Simulation summary

Task: estimate the r2SCAN result for Ga4IrRhLi (P4/mmm, No. 123).
Answer: magnetic moment per atom 0.00 μ_B/atom

Q: What does r2SCAN give for Co2Sr3N4 (I4/mmm, No. 139)?
A: The magnetic moment per atom is 0.00 μ_B/atom.

Q: What does r2SCAN give for Al3Mo (C2/m, No. 12)?
A: The magnetic moment per atom is 0.00 μ_B/atom.

Q: What does r2SCAN+rVV10 give for Lu2LiPS2 (P-3m1, No. 164)?
A: The magnetic moment per atom is 0.00 μ_B/atom.

Task: estimate the PBE result for SnF4 (I4/mmm).
Answer: magnetic moment per atom 0.00 μ_B/atom

Task: estimate the r2SCAN result for PdCo2MnN (P4mm, No. 99).
Answer: magnetic moment per atom 0.00 μ_B/atom

Task: estimate the r2SCAN result for V2CrAl3O12 (C2/m, No. 12) (remark: the magnetic order is undecided).
Answer: magnetic moment per atom 0.06 μ_B/atom

Task: estimate the r2SCAN result for Be2RuFe6 (R-3, No. 148).
Answer: magnetic moment per atom 1.68 μ_B/atom

Task: estimate the r2SCAN+D4 result for arsenic triiodide (P2_1/c, No. 14).
Answer: magnetic moment per atom 0.00 μ_B/atom

Q: What does PBE give for TaCu2LiSe4 (Pma2, No. 28)?
A: The magnetic moment per atom is 0.00 μ_B/atom.

Q: What does r2SCAN+rVV10 give for Tl5Te3 (I4/mcm, No. 140)?
A: The magnetic moment per atom is 0.00 μ_B/atom.

Q: What does r2SCAN+rVV10 give for Ra2HgAs2 (Ibam)?
A: The magnetic moment per atom is 0.00 μ_B/atom.

Q: What does r2SCAN+rVV10 give for Gd2CaCBr3 (I4_122, No. 98)?
A: The magnetic moment per atom is 0.00 μ_B/atom.

Task: estimate the r2SCAN result for Mo3Na5S8 (R3m, No. 160).
Answer: magnetic moment per atom 0.00 μ_B/atom

Q: What does PBE give for Y2O5Te (P2_1, No. 4)?
A: The magnetic moment per atom is 0.00 μ_B/atom.

Task: estimate the r2SCAN+rVV10 result for Rb3KNa2P2 (P-4m2).
Answer: magnetic moment per atom 0.00 μ_B/atom

Q: What does HSEsol give for HfBaTe3 (P6_3mc, No. 186)?
A: The magnetic moment per atom is 0.00 μ_B/atom.

Q: What does r2SCAN+U give for VMnAc2O6 (C2/m, No. 12)?
A: The magnetic moment per atom is 0.00 μ_B/atom.

Task: estimate the r2SCAN result for In8IrGd2 (P4/mmm, No. 123).
Answer: magnetic moment per atom 0.00 μ_B/atom

Q: What does r2SCAN give for MnRbI3 (I4/mcm, No. 140)?
A: The magnetic moment per atom is 0.00 μ_B/atom.

Task: estimate the r2SCAN+U result for Fe4B6O13 (P6_3mc, No. 186) (remark: the magnetic order is undecided).
Answer: magnetic moment per atom 0.35 μ_B/atom

Task: estimate the r2SCAN+U result for Ac2NiTcO6 (P4/mmm).
Answer: magnetic moment per atom 0.00 μ_B/atom

Q: What does r2SCAN+rVV10 give for V3CuSe5 (P1, No. 1)?
A: The magnetic moment per atom is 0.67 μ_B/atom.

Q: What does PBE give for EuNi2Ru2B4 (P42)?
A: The magnetic moment per atom is 0.75 μ_B/atom.